Computed values

With r²SCAN, we obtain for the (10-1) surface of Pd5Sb3 (space group C2/c) a surface energy γ of 0.71 J/m². Calculations on Ag6Re2O8TeSe (space group P21) with r²SCAN yield a D_calc of 6.23 g/cm^3 and an E_hull (compound itself excluded from the hull) of 46 meV/atom. Calculations on BeInAl₂AsSe₃S (space group No. 1) with r²SCAN yield an E_f of -0.87 eV atom⁻¹. With RPBE, we obtain for Ta₇MoSi₁₆ (311) (space group No. 16) a DFT-RPBE adsorption energy E_ads of H of -0.20 eV, a DFT-RPBE adsorption energy E_ads of N of -0.75 eV and a RPBE adsorption energy of H relative to that of N of 0.55 eV. Calculations on Sc₂NiGe₆ (111) (space group No. 64) (nonmagnetic calculation) with r2SCAN+rVV10 yield a surface energy γ of 1.40 J/m². With HSE06, we obtain for In₃TaO₇ (space group No. 20) a calculated E_g^dir of 2.84 eV, a calculated E_gap with SO coupling of 2.78 eV, a D_calc of 7.72 g/cm^3 and an E_hull (compound itself excluded from the hull) of 123 meV/atom. Calculations on PdPtSe₂ (121) (space group No. 84) with r²SCAN yield a valence band maximum below the vacuum level of 5.49 eV. Calculations on FeCoSi₂ (space group No. 4) with r²SCAN yield a magnetic moment of 0.27 μB per atom. Calculations on RuTeSe (space group No. 198) with r2SCAN+rVV10 yield a cell volume per atom of 19.8 Å^3/atom. With r2SCAN+rVV10, we obtain for PtSbAs (111) (space group No. 61) a surface energy γ of 1.45 J/m². With r2SCAN+rVV10, we obtain for Ca₂SnTe₃ (0001) (space group No. 164) a surface energy γ of 0.40 J/m². With r²SCAN, we obtain for Ta4RePt2 (space group P4/nmm) an E_f of -0.54 eV atom⁻¹. With HSE06+D3, we obtain for W₂SbAs₃S₄ (space group No. 7) a calculated bandgap energy of 0.88 eV. With r²SCAN, we obtain for CuPt₂O₆ (space group No. 58) a magnetic moment of 0.33 μB per atom. Calculations on ordered Ba₀.₈Sr₀.₂O₂ (space group No. 87) with r²SCAN yield a bulk modulus B of 78 GPa. Calculations on Ca₄WSb₄O₁₃ (space group No. 83) with r2SCAN+rVV10 yield a bulk modulus B of 50 GPa.